First-principles data

transition-state theory on rev-vdW-DF2//r²SCAN+rVV10 run on bare Cu(111) slab, HfCl4 adsorbed on a full inhibitor layer of isopropanol (bound by iPrOH → C3H7O* + ½ H2; 3.4 per nm²), 1.48 nm² cell, gas at 10 Pa (remark: not checked against measurements; the adsorbed precursor has a lower state, perhaps behind a barrier; with estimated vibrations) finished: log10 of the equilibrium fractional coverage by the intact molecule, ignoring reactions (250 °C) = -9.9
r²SCAN+rVV10 run on bare Ru(0001) slab, tris(acetylacetonato)iridium adsorbed, 1.57 nm² cell (remark: crowded by its periodic images; the adsorbed molecule has a nearly broken bond) finished: change in the cell's dipole moment on adsorption (positive if its positive end points outward) = 1.48 e Å, change in work function on adsorption = -1.74 eV, zero-point correction to the adsorption energy = -0.21 eV, harmonic entropy of adsorption (250 °C, 1 bar) = -288 J/(mol K)
transition-state theory on optB88-vdW//r²SCAN+rVV10 run on methylated a-SiO2 (SiOCH model) with 2.8 Si-CH3 and 1.4 OH per nm², dicarbonyl(cyclopentadienyl)cobalt adsorbed on a full inhibitor layer of acetic acid (bound by AcOH + OH* → C2H3O2* + H2O; 0.7 per nm²), 1.45 nm² cell (remark: not checked against measurements; one patch of a glass that a learned potential made; the slab may have a lower form; with estimated vibrations) finished: Arrhenius activation energy of molecular desorption (250 °C) = 0.82 eV, log10 of the rate constant of molecular desorption in s⁻¹ (150 °C) = 7.4, log10 of the rate constant of molecular desorption in s⁻¹ (250 °C) = 9.3, log10 of the rate constant of molecular desorption in s⁻¹ (350 °C) = 10.6
HSE06-D3(BJ)//r²SCAN+rVV10 run on a-HfO2 (6.7 OH/nm²), inhibitor layer of CF3C2H4SH (bound by CF3C2H4SH + OH* → C3H4SF3* + H2O), 1.19 nm² cell (remark: r2SCAN+rVV10 missed its lab check on layers' densities and losses; one patch of a glass that a learned potential made) finished: reaction energy per added molecule (from 0 to 0.8 per nm²) = -0.44 eV
transition-state theory on r²SCAN+rVV10 run on bare TiN(100), reaction [C4H9S]* + Ru(acac)2(CO)2 → [C4H9S]Ru(acac)2(CO)* + CO (Ru(acac)2(CO)2 = bis(acetylacetonato)dicarbonylruthenium) at a full inhibitor layer of butanethiol (bound by BuSH → C4H9S* + ½ H2; 5.6 per nm²), 1.78 nm² cell, gas at 10 Pa (remark: not checked against measurements; from a constrained structure, not a true saddle; the final products' energy is unknown; the reference layer relaxed to a lower form; with estimated vibrations) finished: log10 of the net rate per site in s⁻¹, ignoring competing reactions (150 °C) = -75.9, log10 of the net rate per site in s⁻¹, ignoring competing reactions (250 °C) = -62.4, log10 of the net rate per site in s⁻¹, ignoring competing reactions (350 °C) = -53.2
transition-state theory on rev-vdW-DF2//r²SCAN+rVV10 run on bare W(110) slab, reaction C2H5S2* → C2H5S* + S* at a full inhibitor layer of 1,2-ethanedithiol (bound by ethanedithiol → C2H5S2* + ½ H2; 3.4 per nm²), 1.48 nm² cell (remark: r2SCAN+rVV10 missed its lab check on layers' densities and losses; faster ways of decomposing weren't searched; the product can fall back, so it assumes a further step that takes 1 s; the products may lie far above their lowest places; with estimated vibrations) finished: log10 of the net rate per site in s⁻¹, ignoring competing reactions (150 °C) = 9.1, log10 of the net rate per site in s⁻¹, ignoring competing reactions (250 °C) = 7.3, log10 of the net rate per site in s⁻¹, ignoring competing reactions (350 °C) = 6.1, log10 of the net rate per site in s⁻¹, ignoring competing reactions (450 °C) = 5.2